Relaxed structures from a DFT study of interstitial H near the interface of Al2O3 on 4H-SiC(0001)

They can include metastable forms and reference structures, such as a clean host or a free molecule. Learned potentials proposed many of the starting structures, and made any amorphous part.

A periodic cell (Al100C150H9O162Si150, charge -1), relaxed in HSE06:
571
Lattice="10.6706 11.0892 0 -11.5242 11.0892 0 0.2194 0.2714 24.2736" pbc="T T T"
C -3.354 11.866 0.113
C 7.74 11.877 0.128
C -0.775 3.086 0.24
C -3.792 3.732 0.24
C 4.27 4.439 0.176
C -4.625 6.649 0.2
C 0.425 8.213 0.206
C -5.521 9.601 0.226
C 5.579 9.626 0.196
C -8.515 10.373 0.166
C -1.204 14.173 0.218
C -4.225 14.823 0.221
C 3.848 15.526 0.179
C -5.044 17.748 0.236
C 0.021 19.289 0.159
C 0.068 0.114 0.321
C -7.638 7.506 0.312
C 3.422 7.527 0.289
C -2.439 8.903 0.269
C 2.58 10.485 0.282
C -0.378 11.169 0.29
C -6.352 12.585 0.287
C 4.739 12.603 0.327
C -9.294 13.393 0.338
C -2.852 20.006 0.263
C 1.285 5.234 0.387
C -1.641 5.975 0.438
C 1.782 13.429 0.369
C 0.859 16.327 0.376
C -2.074 17.059 0.423
Si -2.497 2.515 0.806
Si -6.353 6.182 0.786
Si 4.729 6.188 0.769
Si -4.216 8.39 0.807
Si 6.888 8.399 0.804
Si -5.045 11.334 0.793
Si 6.047 11.349 0.819
Si -2.927 13.596 0.78
Si -5.935 14.338 0.832
Si 0.454 1.865 0.924
Si -3.375 5.447 0.898
Si 1.693 7.019 0.872
Si -7.196 9.212 0.942
Si 3.912 9.214 0.916
Si -10.182 9.885 0.86
Si 0.867 9.896 0.892
Si -2.109 10.672 0.857
Si 8.996 10.679 0.852
Si -8.037 12.059 0.879
Si 0.024 12.926 0.872
Si 5.169 14.354 0.854
Si -3.805 16.526 0.903
Si 1.292 18.096 0.859
Si 2.637 4.041 0.983
Si -1.192 7.7 0.992
Si 3.054 12.164 0.991
Si 2.204 15.143 1.004
Si -1.61 18.783 0.963
Si -0.395 4.745 1.075
Si -0.824 15.823 1.054
C -2.499 2.516 2.735
C -6.358 6.215 2.721
C 4.731 6.223 2.708
C -4.194 8.424 2.728
C 6.904 8.437 2.72
C -5.06 11.38 2.722
C 6.038 11.384 2.734
C -2.928 13.603 2.72
C -5.93 14.348 2.742
C 0.495 1.81 2.796
C 2.612 4.013 2.835
C -3.37 5.468 2.79
C 1.747 6.967 2.78
C -1.219 7.703 2.85
C -7.205 9.194 2.811
C 3.887 9.206 2.789
C -10.196 9.914 2.762
C 0.912 9.921 2.784
C -2.079 10.662 2.758
C 9.026 10.671 2.751
C -8.058 12.122 2.769
C 3.041 12.147 2.835
C 0.059 12.887 2.773
C 5.17 14.355 2.76
C -3.798 16.553 2.789
C 1.325 18.057 2.769
C -1.64 18.79 2.825
C -0.384 4.741 2.901
C 2.187 15.112 2.851
C -0.811 15.826 2.885
Si -1.229 1.302 3.4
Si -2.107 4.233 3.437
Si -5.081 4.991 3.396
Si 3.044 5.751 3.408
Si -2.94 7.199 3.414
Si -5.913 7.941 3.371
Si 5.182 7.945 3.36
Si -8.913 8.69 3.412
Si 2.184 8.688 3.417
Si -0.802 9.438 3.42
Si -3.788 10.156 3.375
Si 7.317 10.161 3.376
Si -6.759 10.907 3.406
Si 4.339 10.91 3.419
Si -9.76 11.635 3.401
Si 1.324 11.644 3.419
Si -1.661 12.386 3.389
Si -4.637 13.109 3.355
Si 6.461 13.115 3.37
Si -7.62 13.852 3.404
Si 3.481 13.877 3.44
Si -2.533 15.315 3.426
Si -5.514 16.075 3.38
Si 2.619 16.846 3.416
Si -3.364 18.286 3.398
Si -1.225 20.524 3.408
Si 0.913 3.515 3.47
Si 0.058 6.48 3.468
Si 0.479 14.594 3.457
Si -0.366 17.564 3.452
C -1.227 1.3 5.297
C 0.911 3.51 5.341
C -2.093 4.243 5.323
C -5.077 4.994 5.294
C 3.042 5.738 5.305
C 0.057 6.471 5.343
C -2.939 7.206 5.307
C -5.921 7.944 5.279
C 5.176 7.946 5.27
C -8.914 8.684 5.306
C 2.188 8.684 5.31
C -0.801 9.436 5.308
C -3.79 10.159 5.278
C 7.311 10.161 5.276
C -6.773 10.908 5.297
C 4.326 10.906 5.304
C -9.764 11.64 5.295
C 1.33 11.642 5.307
C -1.657 12.388 5.292
C -4.644 13.116 5.268
C 6.455 13.118 5.277
C -7.628 13.858 5.3
C 3.474 13.866 5.321
C 0.483 14.595 5.333
C -2.52 15.33 5.314
C -5.508 16.081 5.281
C 2.616 16.83 5.309
C -0.37 17.559 5.33
C -3.365 18.296 5.292
C -1.228 20.524 5.298
Si 0.483 1.78 5.933
Si 2.622 4.008 5.934
Si -0.379 4.742 5.949
Si -3.37 5.485 5.931
Si -6.348 6.229 5.927
Si 4.749 6.227 5.919
Si 1.764 6.961 5.947
Si -1.233 7.709 5.933
Si -4.221 8.44 5.92
Si 6.879 8.439 5.912
Si -7.2 9.179 5.917
Si 3.899 9.177 5.922
Si 0.907 9.916 5.932
Si -2.088 10.662 5.917
Si 9.013 10.662 5.916
Si -5.067 11.393 5.908
Si 6.034 11.393 5.912
Si -8.056 12.134 5.919
Si 3.04 12.136 5.925
Si 0.05 12.869 5.934
Si -2.948 13.608 5.921
Si 8.152 13.61 5.929
Si -5.916 14.354 5.908
Si 5.186 14.359 5.922
Si 2.191 15.101 5.936
Si -0.807 15.829 5.938
Si -3.799 16.571 5.916
Si 1.335 18.053 5.943
Si -1.658 18.797 5.921
Si 0.48 21.005 5.925
C 0.483 1.779 7.817
C 2.619 4.007 7.822
C -0.38 4.74 7.831
C -3.361 5.491 7.812
C 4.749 6.228 7.811
C 1.761 6.953 7.832
C -1.232 7.711 7.81
C -4.226 8.442 7.808
C 6.875 8.441 7.8
C -7.207 9.181 7.814
C 3.893 9.178 7.815
C 0.91 9.907 7.816
C -2.09 10.663 7.803
C 9.01 10.663 7.8
C -5.078 11.39 7.795
C 6.024 11.389 7.796
C -8.06 12.138 7.804
C 3.04 12.137 7.806
C 0.054 12.867 7.817
C -2.953 13.611 7.811
C 8.147 13.611 7.817
C -5.913 14.362 7.8
C 5.188 14.363 7.808
C 2.19 15.096 7.821
C -0.806 15.829 7.82
C -3.789 16.579 7.8
C 4.322 17.317 7.815
C 1.334 18.043 7.827
C -1.658 18.799 7.799
C 0.483 20.998 7.81
Si -0.812 3.006 8.436
Si -2.521 8.937 8.44
Si 8.58 8.936 8.434
Si -8.486 10.418 8.447
Si 2.612 10.416 8.447
Si -0.374 11.135 8.434
Si -3.384 11.882 8.434
Si 7.718 11.882 8.438
Si -6.348 12.634 8.419
Si 4.753 12.633 8.419
Si -9.33 13.37 8.445
Si 1.766 13.369 8.442
Si -1.241 14.095 8.429
Si -7.195 15.589 8.438
Si 3.902 15.589 8.439
Si -2.085 17.08 8.438
Si -5.064 17.804 8.448
Si 0.048 19.272 8.446
Si -0.799 22.226 8.432
Si 1.33 5.227 8.464
Si -1.658 5.992 8.452
Si -4.638 6.716 8.455
Si 3.467 7.454 8.454
Si 0.474 8.182 8.455
Si -5.501 9.67 8.458
Si 5.601 9.667 8.454
Si -4.213 14.871 8.452
Si 6.888 14.871 8.461
Si 0.903 16.318 8.457
Si 3.039 18.546 8.453
C -0.827 2.991 10.314
C -1.644 6.009 10.324
C -4.636 6.713 10.336
C 3.455 7.45 10.35
C 0.479 8.169 10.349
C -2.529 8.943 10.316
C 8.575 8.944 10.311
C 2.611 10.428 10.346
C -0.37 11.12 10.318
C -3.407 11.876 10.328
C 7.696 11.876 10.332
C -6.351 12.649 10.291
C 4.752 12.646 10.287
C 1.771 13.374 10.348
C -1.254 14.08 10.307
C -7.196 15.584 10.334
C 3.902 15.583 10.331
C -2.069 17.097 10.309
C -5.059 17.802 10.332
C 3.028 18.543 10.349
C 0.056 19.259 10.338
C -0.795 22.212 10.314
C 1.323 5.21 10.373
C -5.515 9.667 10.366
C 5.591 9.663 10.358
C -8.49 10.432 10.351
C -9.327 13.377 10.354
C -4.203 14.893 10.372
C 6.898 14.893 10.379
C 0.899 16.299 10.364
Si 0.474 1.768 10.898
Si 2.626 4.01 10.948
Si 4.764 6.228 10.939
Si 3.882 9.175 10.95
Si -2.102 10.66 10.905
Si 9.003 10.66 10.906
Si 3.063 12.157 10.944
Si 0.047 12.856 10.893
Si -2.968 13.595 10.89
Si 8.132 13.595 10.902
Si -5.905 14.36 10.923
Si 5.195 14.359 10.92
Si 2.199 15.096 10.939
Si -0.841 15.818 10.936
Si 4.334 17.316 10.939
Si 0.48 20.976 10.947
Si -0.42 4.727 10.951
Si -3.319 5.556 11.041
Si 1.751 6.928 10.967
Si -1.247 7.732 10.97
Si -4.228 8.431 10.996
Si 6.878 8.429 10.991
Si -7.223 9.178 10.958
Si 0.911 9.887 10.954
Si -5.122 11.397 10.976
Si 5.981 11.393 10.97
Si -8.037 12.161 10.954
Si -3.74 16.643 11.03
Si 1.326 18.017 10.962
Si -1.665 18.818 10.954
H 0.496 1.725 12.374
H 4.739 6.201 12.429
H 0.069 12.818 12.368
H 4.303 17.287 12.43
O -0.557 4.643 12.532
O -2.039 10.733 12.538
O 9.091 10.735 12.54
O -3.079 13.515 12.55
O -0.968 15.745 12.517
O 2.781 4.024 12.629
O 1.83 6.881 12.629
O -1.368 7.911 12.621
O -4.203 8.305 12.592
O 6.921 8.302 12.589
O -7.348 9.278 12.609
O 3.78 9.272 12.595
O 0.909 9.694 12.595
O -5.346 11.477 12.609
O 5.765 11.464 12.602
O 3.207 12.243 12.615
O -7.901 12.254 12.629
O 8.021 13.514 12.564
O -5.92 14.276 12.598
O 5.181 14.273 12.589
O 2.355 15.107 12.617
O 1.412 17.973 12.622
O -1.768 18.991 12.606
O 0.463 20.776 12.59
O -3.131 5.741 12.664
O -3.538 16.824 12.654
Al 4.261 10.837 13.472
Al -6.847 10.856 13.499
Al 3.586 13.978 13.54
Al -3.409 18.52 13.549
Al -3.026 7.433 13.574
Al -7.512 13.99 13.56
Al -1.742 4.064 13.693
Al 1.997 8.488 13.671
Al -0.979 9.425 13.712
Al -1.972 12.129 13.747
Al -4.623 13.419 13.725
Al 6.476 13.412 13.733
Al -2.156 15.171 13.672
Al 1.616 19.587 13.664
Al -1.342 20.52 13.683
Al 9.139 12.115 13.769
Al 2.547 5.414 13.943
Al 2.134 16.503 13.927
O -1.195 13.693 14.143
O -0.771 2.593 14.175
O -0.637 11.108 14.404
O 10.476 11.102 14.433
O -3.788 14.847 14.549
O -3.375 3.754 14.569
O -2.438 8.893 14.638
O -8.367 10.144 14.609
O 2.719 10.125 14.579
O -3.575 12.116 14.597
O 7.527 12.09 14.607
O -6.436 13.008 14.647
O 4.685 12.99 14.607
O -2.804 19.977 14.614
O 3.91 4.374 14.745
O 2.879 7.079 14.72
O 3.498 15.455 14.719
O 2.459 18.164 14.715
O 0.457 8.769 14.764
Al 1.082 11.021 14.842
O 1.602 12.737 14.847
O 0.084 19.887 14.773
Al -10.005 11.024 14.893
O -9.517 12.746 14.914
O 0.838 15.622 14.933
O 1.25 4.555 14.96
Al 0.292 13.867 15.05
Al 0.703 2.8 15.099
O -1.356 5.188 15.08
O -5.932 10.45 15.121
O 5.167 10.415 15.113
O -1.765 16.299 15.061
O -3.51 6.813 15.25
O -3.894 17.905 15.241
Al -3.208 5.127 15.726
Al -3.613 16.203 15.698
Al -4.431 11.199 15.787
Al 6.678 11.153 15.791
Al 0.119 5.501 15.974
Al 3.824 9.6 16.041
Al -0.275 16.573 15.952
Al -7.243 9.612 16.073
Al 4.279 12.456 16.224
Al -3.349 19.455 16.22
Al -3.02 8.389 16.265
Al -6.82 12.497 16.295
Al -7.106 15.473 16.435
Al 3.994 15.466 16.41
Al 2.836 7.167 16.477
Al 2.449 18.252 16.48
O 0.968 6.898 16.612
Al 0.349 8.624 16.6
O 0.589 10.657 16.593
O -0.516 13.45 16.636
O 0.57 17.972 16.586
Al 0.004 19.703 16.593
O -0.1 2.441 16.7
O -10.491 10.664 16.658
O 5.772 15.422 16.708
O -5.307 15.46 16.688
O -6.557 8.015 16.774
O 4.532 8.009 16.845
O 2.307 8.874 16.819
O -8.77 8.887 16.882
O 7.401 9.996 16.912
O -3.734 10.054 16.906
O 5.927 12.429 16.866
O -5.144 12.497 16.874
O -7.608 11.107 17.045
O 3.467 11.102 16.989
O -1.419 8.476 17.148
O 3.605 13.844 17.134
O -1.772 19.538 17.122
O -7.507 13.879 17.21
O 2.813 16.601 17.246
O -2.311 5.114 17.327
O 3.23 5.547 17.263
O -2.712 16.063 17.306
Al 0.276 0.959 17.558
O 0.276 4.766 17.639
Al -0.168 11.998 17.558
Al -4.618 14.046 17.644
Al 6.378 13.995 17.639
O -0.105 15.786 17.596
Al -1.16 3.644 17.735
Al -1.474 14.61 17.724
O -4.217 18.527 17.738
O -3.911 7.519 17.771
Al 1.931 10.421 17.827
Al -9.133 10.461 17.883
O 8.057 13.675 17.923
O -2.948 13.628 17.997
Al 5.632 7.768 18.22
Al -5.691 7.802 18.348
Al 1.819 5.248 18.394
Al -2.556 6.525 18.391
O 1.433 12.143 18.371
O -9.655 12.192 18.418
Al 1.436 16.215 18.39
Al -2.976 17.425 18.368
O 0.579 9.085 18.617
O -1.379 11.204 18.57
O 9.704 11.391 18.587
Al 2.839 13.175 18.583
Al -4.009 10.325 18.69
Al 7.219 10.28 18.715
Al -8.275 13.269 18.704
O 0.202 20.034 18.652
O 5.63 9.449 18.945
O -5.593 9.591 18.925
Al -1.554 19.888 18.916
Al -1.217 9.098 18.97
O 2.254 3.624 19.198
O 1.922 14.611 19.185
O -0.73 2.887 19.329
O 2.749 9.963 19.29
O -0.91 13.724 19.257
O 5.785 14.472 19.339
O -5.285 14.558 19.254
O -1.328 7.278 19.422
Al -2.369 12.518 19.391
Al 8.664 12.626 19.356
O -1.73 18.159 19.37
O -5.582 6.252 19.465
O 5.328 6.45 19.532
O -8.469 10.051 19.474
O -4.114 11.914 19.535
O 6.947 11.88 19.521
O 4.166 12.251 19.482
O -7.368 7.836 19.551
O -2.912 9.348 19.623
O 8.39 9.337 19.641
O -6.954 12.308 19.613
O 1.685 6.515 19.672
Al 4.346 10.438 19.676
O 1.211 17.438 19.662
Al 1.56 19.331 19.704
O -2.876 5.451 19.794
Al 1.788 8.456 19.833
Al -6.817 10.487 19.831
O -3.476 16.549 19.796
Al -4.513 4.997 19.969
Al -5.138 16.156 20.008
Al 0.799 3.075 20.083
Al 0.561 13.949 20.147
Al 5.462 13.118 20.459
Al -5.614 13.275 20.47
O 3.378 8.175 20.642
H -9.021 10.705 20.697
Al -6.669 6.84 20.791
Al -1.663 6.312 20.929
Al -2.172 17.293 20.927
O 1.035 1.652 21.036
O -0.908 9.673 21.006
Al 4.411 6.925 21.073
O 1.077 12.468 21.059
O -1.094 20.691 21.123
O 0.597 4.378 21.195
O 9.051 12.146 21.197
O -1.918 12.191 21.206
O 0.273 15.287 21.222
Al -2.637 9.182 21.416
O 4.519 10.349 21.449
Al 10.592 11.362 21.424
O -6.763 14.201 21.442
Al 1.056 16.996 21.435
Al 1.494 5.922 21.453
O 1.37 9.155 21.514
Al 8.592 9.182 21.464
Al -0.378 11.339 21.499
O 1.338 19.416 21.537
O -6.749 10.165 21.584
O 3.965 13.679 21.586
O 2.988 16.637 21.575
O 3.358 5.592 21.665
O -2.857 7.39 21.709
O -5.434 7.778 21.726
O -9.182 10.849 21.685
O -0.626 17.825 21.739
O -3.235 18.501 21.705
O -4.634 5.063 21.795
O -0.091 6.916 21.753
O -4.264 13.414 21.777
O 6.73 13.398 21.812
O -5.04 16.288 21.828
O 5.723 7.872 21.866
O -3.941 10.294 21.987
O 7.254 10.299 21.965
O -2.303 15.742 22.018
O -1.88 4.714 22.079
Al 3.02 9.374 22.059
Al 2.546 12.564 22.137
Al -3.31 11.973 22.357
Al 7.745 11.988 22.392
Al -0.333 19.479 22.426
Al -4.27 6.739 22.52
Al -0.042 8.607 22.511
Al -5.465 9.441 22.548
Al 5.732 9.57 22.505
Al -9.51 12.369 22.478
Al -3.895 15.022 22.53
Al -3.439 3.925 22.558
Al -8.242 9.568 22.552
Al -7.539 15.224 22.568
Al 3.504 15.215 22.595
Al -4.627 17.892 22.581
Al -0.686 15.346 22.735
Al -0.282 4.299 22.769
O -1.784 9.146 23.144
O 2.768 10.999 23.058
O -8.848 13.849 23.12
O 0.467 0.611 23.152
O 3.553 8.128 23.164
O -7.366 8.162 23.198
O -0.025 11.368 23.152
O 2.185 13.935 23.193
O 0.809 16.396 23.236
O -2.156 20.288 23.155
O 1.211 5.294 23.255
H -6.171 12.861 23.463
H 4.926 12.874 23.508
H -1.372 6.313 23.625
H -1.81 17.367 23.608
